First-principles data

Formula & Space group & System & Theory & Remark & Result \\
\hline
C substituting for O in an orthorhombic Hf0.5Zr0.5O2 stack between TiN(111) electrodes with 5.6 nm⁻² excess O & - & 1.4 Å from the terminating plane of the electrode at interface 1, local bonding 2 Hf + 3 Ti, density per area 6.3×10¹³ cm⁻² & LAK & one site in one model; the oxide holds a little charge at the Fermi level; only its sign was checked against measurements & electron Schottky barrier shift (positive if the effective work function rises) 0.15 eV \\
a-InGaZnO (In:Ga:Zn = 2:1:2) with one O atom replaced by F & - & original O-site coordination: 1 Ga + 3 In at 1.82, 2.17, 2.27 and 2.31 Å, respectively & DD-PBE0 & a learned potential made the glass; not checked against measurements; one site in one model & ΔE for filling V_O with ½F2 (q = 0 → +1, EF = E_CBM, negative if favorable) -4.00 eV; ΔE for filling V_O with ½F2 (q = +2 → +1, EF = E_CBM, negative if favorable) -4.71 eV \\
diamond cubic elemental silicon & Fd-3m & substitutional cadmium dopant, Q = -1, S = 1/2, point group ~Cs & DFT-HSE06 & sensitive to the k-mesh & total spin-up minus spin-down population of the Cd atoms 0.12 electrons; total spin-up minus spin-down population of the Si atoms 0.88 electrons \\
elementary step AlH2(N(CH3)2)* → AlH(N(CH3)2)* + H* over the Al-terminated RuAl(100) slab & - & - & r2SCAN+rVV10//rev-vdW-DF2 & the same calculation in rev-vdW-DF2 missed its lab check & barrier height from the adsorbed reactant to the transition state 1.14 eV; apparent activation barrier, referenced to the gas-phase reactant -1.83 eV \\
O-vacancy defect in an a-Ga-Zn-O film composition of Ga:Zn = 1:2 (atomic) & - & 156-atom cell, configuration 6, Fermi energy at the conduction band edge, ½O2 reference & HSE06 (relaxed in HSE06) & a learned potential made the glass; not checked against measurements; corrected for the glass's own relaxation & formation energy at the most stable site in charge state 0 2.78 eV \\
the aqueous equilibrium [V(H2O)6]³⁺ + NH3 ⇌ [V(NH3)(H2O)5]³⁺ + H2O & - & - & ωB97M-V/SMD//B3LYP-D4 with no outer waters & this method missed its lab check; the method's mean absolute error on like measurements is 8.1 log units & log10 K_assoc at T = 25 °C 5.9; ΔrG° at 25 °C -33.4 kJ/mol \\
surface dissociation step C2H6(ad) → 2 CH3(ad) on rhodium(211) & - & - & harmonic transition-state theory on RPBE//rev-vdW-DF2 & the reactant is unbound in this method, so this means little & log₁₀ of the forward rate constant kf (s⁻¹) at 200 °C -4.5; log₁₀ of the forward rate constant kf (s⁻¹) at 300 °C -1.6; log₁₀ of the forward rate constant kf (s⁻¹) at 400 °C 0.5 \\
step in which adsorbed AlH(CH3)2F and adsorbed TiF3 react to give adsorbed Ti(CH3)F3 and adsorbed AlH(CH3)F on Al-terminated Al3Ti(110) & - & - & optB88-vdW//rev-vdW-DF2 & this method puts whole depositions too far uphill & surface reaction energy ΔE, each adsorbate in its own cell -0.54 eV \\